DFT results

When subsurface interstitial O under the Si-terminated C49-TiSi2(021) surface (axes a < c < b, the most weakly bound atom of an adsorbed layer of 9.8 O atoms/nm² (8 per cell), with the others left on the surface, most stable site 2.37 to 4.73 Å deep) is calculated with rev-vdW-DF2 (remark: this method missed its lab check on pure metals; the real surface would probably be partly covered by its own adatoms; the layer reconstructs the surface, and other reconstructions may be lower; a whole plane shifted sideways, so it may depend on the slab's size), the E_rel with respect to O_ads is 2.26 eV.